Calculated properties

With DFT-PBEsol, we obtain for the band of the C-C stretch of CH bonded to two C and Hf (2 modes per cell) at the reacting site after the step O-H* + HfCp(NMe2)3 → O-Hf(C5H5)(NMe2)2* + HNMe2 on hydroxylated α-cristobalite SiO2(101) (single silanols, 4.9 OH/nm²) (supercell cross-section 1.6 nm²) (remark: the product may have lower forms) a mean length of the bonds involved in the stretch of 1.419 Å.